We ran PBEsol on Br substituting for O in GeSiN2O (Cc) (1 in 6) (remark: doubtful) and found that its substitution energy E_sub is 4.8 eV.

We ran SevenNet-0 (machine-learned potential) on Ta-site Zr in θ-TaN (1 in 18) and found that its substitution energy E_sub is -0.7 eV.

When O-site P (site 1 of 9) in La5YO9 (Cm) (1 in 18) is calculated with r2SCAN (remark: doubtful: it includes the strain energy of another functional's geometry), the substitution energy E_sub is 6.0 eV.

We ran PBE on Au substituting for Al in TaAl3 (Pm-3m) (1 in 24) and found that its substitution energy E_sub is -0.8 eV.

When Hg substituting for In (site 4 of 5) in In5AlN6 (Cm) (1 in 15) is calculated with PBEsol, the substitution energy E_sub is 3.2 eV.

We ran PBE on W-site Al in WSiO4 (I-4m2) (1 in 4) and found that its substitution energy E_sub is -4.9 eV.

When B-site Ge in KBBF (KBe2BO3F2) (1 in 4) is calculated with SevenNet-0 (machine-learned potential), the substitution energy E_sub is 4.0 eV.

We ran r2SCAN+D3(BJ)-ATM on O-site F in lithium niobite (LiNbO2) (1 in 16) and found that its substitution energy E_sub is 1.9 eV.

We ran PBE+D3(BJ) on P substituting for Se (site 2 of 2) in epsilon-InSe (P-6m2) (1 in 16) and found that its substitution energy E_sub is 1.5 eV.

We ran PBEsol on Se-site Cl (site 2 of 2) in Mg2MnSe3 (C2/m) (1 in 18) and found that its substitution energy E_sub is 0.4 eV.

When Ti-site Pd (6-fold site) in HfTiO4 (Cm) (1 in 8) is calculated with PBE, the substitution energy E_sub is 9.1 eV.

When Co substituting for Al in Sc2In2AlN5 (R3m) (1 in 4) is calculated with MACE-MPA-0 (machine-learned potential), the substitution energy E_sub is 3.5 eV.

When N-site Si in Ga4NPAs2 (I-4) (1 in 4) is calculated with PBEsol, the substitution energy E_sub is 1.6 eV.

When Al-site Be in zinc-blende AlAs (1 in 27) is calculated with WC (remark: doubtful: it includes the strain energy of another functional's geometry), the substitution energy E_sub is 1.3 eV.

We ran MACE-MPA-0 (machine-learned potential) on V substituting for Mg in MgHg2STe2 (P3m1) (1 in 4) and found that its substitution energy E_sub is 1.8 eV.

We ran r2SCAN+rVV10 on Pb substituting for In (site 1 of 4) in In4P3As (P1) (1 in 16) (remark: doubtful: it includes the strain energy of another functional's geometry) and found that its substitution energy E_sub is 1.6 eV.

We ran PBE on Si-site Bi in MnSiN2 (Pna21) (1 in 8) (remark: doubtful) and found that its substitution energy E_sub is 6.5 eV.

We ran PET-OMat-S (machine-learned potential) on Ti-site Zr in TiTaSi4 (F222) (1 in 6) and found that its substitution energy E_sub is 0.2 eV.

We ran PBEsol on Si-site Ga (10-fold site) in Ta5Si3 (Fmmm) (1 in 12) and found that its substitution energy E_sub is 0.6 eV.

We ran PET-OMAD-S (machine-learned potential) on Si-site As (next to 3 Ge, 3 Mo, 2 Si and 2 W) in WMo3Ge4Si4 (P4mm) (1 in 8) and found that its substitution energy E_sub is 0.8 eV.

When Ga-site Si in AlGa3P4 (P-43m) (1 in 12) is calculated with MACE-MPA-0 (machine-learned potential), the substitution energy E_sub is 0.9 eV.

When C substituting for N (site 2 of 3) in In3GaN3As (Cm) (under +1% of biaxial strain in the (11-20) plane (on the ordered crystal's own axes), 1 in 12) is calculated with SevenNet-l3i5 (machine-learned potential), the substitution energy E_sub is 1.5 eV.

We ran MACE-MPA-0 (machine-learned potential) on Si-site Ge (7-fold site) in TiNiSi4 (R-3m) (1 in 16) and found that its substitution energy E_sub is 0.3 eV.

We ran PBE on Te-site Sb in a sheet of GaTe (1 in 18) and found that its substitution energy E_sub is 1.3 eV.